Simulation summary

Task: estimate the PBEsol result for a neutral Cd vacancy in spinel CdIn2O4 [Fd-3m] (28-atom cell).
Answer: mean outward shift of the defect site's first shell of neighbours 0.109 Å and largest shift of a host atom 0.116 Å

Task: estimate the r2SCAN result for a neutral Sc vacancy (site 1 of 2) in Sc2AlN3 [P21/m] (24-atom cell).
Answer: mean outward shift of the defect site's first shell of neighbours 0.087 Å and largest shift of a host atom 0.182 Å

Task: estimate the PBE result for a neutral oxygen vacancy (site 6 of 6) in MgZnO$_2$ [P3m1, #156] (36-atom supercell).
Answer: mean outward shift of the defect site's first shell of neighbours -0.118 Å and largest shift of a host atom 0.181 Å

Task: estimate the PBE result for a neutral oxygen vacancy (4-fold site) in Rb$_2$SnO$_2$ [P2$_1$2$_1$2$_1$, #19] (40-atom supercell).
Answer: mean outward shift of the defect site's first shell of neighbours -0.160 Å and largest shift of a host atom 0.260 Å

Q: What does r2SCAN+rVV10 give for a neutral platinum antisite on the sulfur site in Pt$_3$S$_2$Se$_4$ [C2/m, #12] (27-atom supercell)?
A: The mean outward shift of the defect site's first shell of neighbours is -0.161 Å and the largest shift of a host atom is 0.618 Å.

Task: estimate the PBEsol result for a neutral Pb-on-Sn antisite in PbSnTe2 [Cmmm] (under -1% of biaxial strain in the (110) plane ({100} on the underlying cubic axes), 32-atom cell).
Answer: mean outward shift of the defect site's first shell of neighbours 0.037 Å and largest shift of a host atom 0.039 Å

Task: estimate the PBEsol result for a neutral N vacancy (next to 6 Mo) in W2Mo3N5 [P-6m2] (40-atom cell).
Answer: mean outward shift of the defect site's first shell of neighbours -0.014 Å and largest shift of a host atom 0.100 Å

Task: estimate the PBE result for a neutral phosphorus vacancy (5-fold site) in AgP$_2$ (silver diphosphide) [P2$_1$/c, #14] (24-atom supercell).
Answer: mean outward shift of the defect site's first shell of neighbours 0.119 Å and largest shift of a host atom 0.403 Å

Task: estimate the r2SCAN result for a neutral copper antisite on the phosphorus site in SrCuP [P6$_3$/mmc, #194] (24-atom supercell).
Answer: mean outward shift of the defect site's first shell of neighbours 0.127 Å and largest shift of a host atom 0.127 Å

Task: estimate the PBE result for a neutral oxygen vacancy (site 2 of 6) in MgCdSn$_2$O$_6$ [Cm, #8] (30-atom supercell).
Answer: mean outward shift of the defect site's first shell of neighbours -0.218 Å and largest shift of a host atom 0.787 Å

Q: What does PBE+D3(BJ) give for a neutral sulfur antisite on the selenium site (site 1 of 3) in Mo$_2$SSe$_3$ [P3m1, #156] (24-atom supercell)?
A: The mean outward shift of the defect site's first shell of neighbours is -0.023 Å and the largest shift of a host atom is 0.023 Å.

Q: What does r2SCAN give for a neutral In-on-Al antisite in InAlO3 [R3c] (40-atom cell)?
A: The mean outward shift of the defect site's first shell of neighbours is 0.162 Å and the largest shift of a host atom is 0.194 Å.

Q: What does r2SCAN give for a neutral indium vacancy in In$_2$AlAs$_3$ [I$\bar{4}$m2, #119] (30-atom supercell)?
A: The mean outward shift of the defect site's first shell of neighbours is -0.284 Å and the largest shift of a host atom is 0.393 Å.

Q: What does PBEsol give for a neutral silicon vacancy (site 4 of 5) in GeSi$_5$C$_5$Sn [Cm, #8] (36-atom supercell)?
A: The mean outward shift of the defect site's first shell of neighbours is 0.027 Å and the largest shift of a host atom is 1.817 Å.

Q: What does PBEsol give for a neutral cesium vacancy (site 2 of 2) in Cs$_3$HF$_2$ [Immm, #71] (30-atom supercell)?
A: The mean outward shift of the defect site's first shell of neighbours is 0.278 Å and the largest shift of a host atom is 0.342 Å.

Q: What does PBEsol give for a neutral silver antisite on the tin site in AgLi$_5$AlSn [R3m, #160] (32-atom supercell)?
A: The mean outward shift of the defect site's first shell of neighbours is 0.001 Å and the largest shift of a host atom is 0.079 Å.

Task: estimate the r2SCAN result for a neutral N vacancy (next to 6 Hf) in Hf2TiCN2 [P3m1] (24-atom cell).
Answer: mean outward shift of the defect site's first shell of neighbours 0.023 Å and largest shift of a host atom 0.029 Å

Task: estimate the LDA result for a neutral zirconium antisite on the nickel site (16-fold site) in ZrNi$_5$ [F$\bar{4}$3m, #216] (24-atom supercell).
Answer: mean outward shift of the defect site's first shell of neighbours 0.036 Å and largest shift of a host atom 0.151 Å

Task: estimate the PBEsol result for a neutral cadmium antisite on the tellurium site (site 2 of 3) in CdHg$_5$Te$_6$ [P31m, #157] (36-atom supercell).
Answer: mean outward shift of the defect site's first shell of neighbours -0.005 Å and largest shift of a host atom 0.148 Å

Q: What does PBE give for a neutral Fe vacancy in L10 FePd [P4/mmm] (under +1.2% of biaxial strain in the (001) plane, 32-atom cell)?
A: The mean outward shift of the defect site's first shell of neighbours is -0.007 Å and the largest shift of a host atom is 0.042 Å.

Q: What does PBEsol give for a neutral Ni vacancy (site 1 of 2) in Ti2CoNi3Si6 [Amm2] (24-atom cell)?
A: The mean outward shift of the defect site's first shell of neighbours is -0.070 Å and the largest shift of a host atom is 0.314 Å.

Q: What does PBEsol give for a neutral molybdenum vacancy (site 2 of 3) in WMo$_5$ [P4/mmm, #123] (24-atom supercell)?
A: The mean outward shift of the defect site's first shell of neighbours is -0.022 Å and the largest shift of a host atom is 0.036 Å.

Task: estimate the PBEsol result for a neutral tantalum vacancy in TaWMoN$_3$ [Pmn2$_1$, #31] (24-atom supercell).
Answer: mean outward shift of the defect site's first shell of neighbours 0.072 Å and largest shift of a host atom 0.096 Å

Task: estimate the PBE result for a neutral germanium vacancy (next to 4 Si) in SnGe$_2$Si$_7$ [Cm, #8] (30-atom supercell).
Answer: mean outward shift of the defect site's first shell of neighbours -0.315 Å and largest shift of a host atom 0.630 Å